A Va(Ni)[0] center (site 1 of 2) in PtNi2Ga (I-4m2, #119) (32-atom supercell, referenced to the pure elements) was studied in DFT-HSE06 (remark: doubtful: it includes the strain energy of another functional's geometry), where its formation energy E_f equals 0.92 eV.
A (10-10) slab of CoPt (thickness ≈ 9 Å, Ni substituted for the outermost Pt) was studied in DFT-r2SCAN, where its mean density of states in a window of roughly ±0.2 eV centred on E_F equals 0.777 states/eV per atom, its spin polarization near the Fermi level equals -55.83 % and its largest single-site spin moment (m_max) equals 2.155 μB.
Within DFT-PBEsol, TaNbN (P21/m, #11) is found to have a mean atomic volume of 13.3 Å³/atom.
Within DFT-r2SCAN, a (11-20) film of KYbS2 (about 8 Å thick, with Na for the outermost K) (remark: 4f levels left out) is found to have a calculated E_g (direct) of 2.675 eV.
an InAu2Sb(11-20) slab (P-6m2, #187) (4.3 Å thick layer) was studied in DFT-PBEsol, where its vacuum work function equals 4.35 eV.
Within r2SCAN+rVV10, a Ni(Ga) center in GaS (R-3m, #166) (1/14 substitution) is found to have a net spin magnetic moment per cell of 1 μB and a largest single-site spin moment (m_max) of 0.809 μB.
Within SCAN+rVV10, Sc2Se3 (P-3m1, #164) is found to have an electron effective mass m* of 0.61 m_0.
a Ta6Mo(10-10) slab (R-3, #148) (10.5 Å thick layer) was studied in DFT-HSE06, where its calculated energy gap equals 0.00 eV.
Ta3Mo (P21/m, #11) was studied in DFT-HSE06, where its calculated energy gap equals 0.00 eV.
Within DFT-r2SCAN, Ba2Pt6AlP (R-3m, #166) is found to have a lattice parameter along the a axis of 6.545 Å and a c-axis lattice parameter of 17.05 Å.
Within DFT-PBEsol, a Sn(Al) center (15-fold site) in Nb3CrAl2C2 (P3m1, #156) (1/8 substitution) is found to have a mean density of states in a window of roughly ±0.4 eV centred on E_F of 0.537 states/eV per atom.
Ca2RhPt3 (R-3m) was studied in WC, where its mean density of states in a window of roughly ±0.4 eV centred on E_F equals 0.537 states/eV per atom.
Within DFT (LDA), NaLiPb2S3 (Cm) (remark: doubtful: the cell and its end members may not have kept one structure) is found to have a mixing enthalpy with respect to C2/m Na2Pb2S3 and C2/m Li2Pb2S3 of 20.52 meV per atom.
Sb substituting for Co in CoIrF6 (R-3) (1 in 4) was studied in DFT-PBEsol, where its mean density of states in a window of roughly ±0.4 eV centred on E_F equals 0.705 states/eV per atom, its spin polarization near the Fermi level equals -50.50 %, its net spin magnetic moment per cell equals 12 μB and its largest single-site spin moment (m_max) equals 2.724 μB.
Within PET-MAD-S 1.6 (machine-learned potential), the (11-20) surface of AcTlSe2 (R-3m) (9.0 Å film) is found to have a surface formation energy of 0.62 J m⁻².
Within r2SCAN+SOC, a N(C) center in YPt2B2C (I4/mmm, #139) (with 20% nitrogen) is found to have a mean density of states in a window of roughly ±0.4 eV centred on E_F of 0.276 states/eV per atom.
Within DFT-HSE06, a Hf(Zr) center in ScZrP2 (R-3m, #166) (1/7 substitution) is found to have a mean density of states in a window of roughly ±0.4 eV centred on E_F of 0.299 states/eV per atom.
A Cl(S) center in Cs2Pt3S4 (Fmmm, #69) (1/16 substitution) was studied in DFT-r2SCAN, where its calculated largest energy gap near the Fermi level equals 0.689 eV and its calculated electronic gap between occupied and empty levels equals 0.420 eV.
Within DFT-PBEsol, KLiPdCl6 (P312, #149) is found to have a Debye temperature Θ_D from the average sound velocity of 181.2 K.
Within DFT-r2SCAN, Cr substituting for Fe (site 3 of 4) in Mn3Fe4 (R3m) (25% Cr) (remark: not the ground state; doubtful: the cells may be in different spin or electronic states, so their differences needn't come from the stated change) is found to have a mean density of states in a window of roughly ±0.4 eV centred on E_F of 0.800 states/eV per atom, a spin polarization near the Fermi level of -42.26 %, a net spin magnetic moment per cell of 9.336 μB and a largest single-site spin moment (m_max) of 3.422 μB.
Y4Ni2InSn4 (P-1) was studied in AM05, where its mean density of states in a window of roughly ±0.4 eV centred on E_F equals 0.509 states/eV per atom.
Within DFT-PBEsol, an Y2Ti2O5S2(1 0 1) slab (I4/mmm, #139) (7.4 Å thick layer) is found to have an electron affinity of 3.74 eV.
a Ti3AuAl2(0 1 0) slab (Cmmm, #65) (5.9 Å thick layer) was studied in EAM (force field), where its surface formation energy equals 1.04 J m⁻².
A (100) film of Zr2Ge (about 8 Å thick, with Si for the outermost Ge) was studied in DFT-PBEsol, where its average nearest-neighbor distance equals 2.754 Å, its distance between the outermost atomic planes equals 6.374 Å and its distance from a substituent to the closest unsubstituted atom of the slab equals 2.725 Å.
An Ag(Al)[0] center (site 4 of 4) in Ag5CuAl4 (Pm, #6) (supercell of 40 atoms) was studied in DFT-r2SCAN, where its mean density of states in a window of roughly ±0.4 eV centred on E_F equals 0.246 states/eV per atom.
Cd4FeOTe3Se (P1, #1) was studied in DFT-r2SCAN, where its mean atomic volume equals 27.9 Å³/atom.
Within rVV10, Cd substituting for S (site 3 of 3) in HfS3 (P21/m) (1 in 24) (remark: doubtful: the moment doesn't fit the electron count, so bands are partly filled on this k-mesh) is found to have a net spin magnetic moment per cell of 0.660 μB and a largest single-site spin moment (m_max) of 0.052 μB.
Within DFT-HSE06, a Sb(Te) center (next to 3 Cu and 1 V) in Cu6TaVTe8 (P-4m2, #115) (with 6.25% antimony) is found to have a calculated largest energy gap near the Fermi level of 1.229 eV and a calculated electronic gap between occupied and empty levels of 0.000 eV.
Within DFT (LDA), a La(Y) center in YCu2BiO2Se2 (P4mm, #99) (1/4 substitution) is found to have a calculated largest energy gap near the Fermi level of 0.308 eV and a calculated electronic gap between occupied and empty levels of 0.308 eV.
A Va(Pd)[0] center in Pd3Bi2S2 (I213, #199) (28-atom supercell, referenced to the pure elements) was studied in r2SCAN+rVV10 (remark: doubtful: it includes the strain energy of another functional's geometry), where its formation energy E_f equals 1.23 eV.
A (10-10) slab of Co2Ni2Cu (~8 Å thick, indexed on the ordered crystal's axes, outermost Ni replaced by Ir) was studied in DFT-r2SCAN, where its vacuum work function equals 4.68 eV.
a Ba3Sr2In4(10-11) slab (P-3m1, #164) (13.8 Å thick layer) was studied in WC, where its mean density of states in a window of roughly ±0.2 eV centred on E_F equals 0.670 states/eV per atom.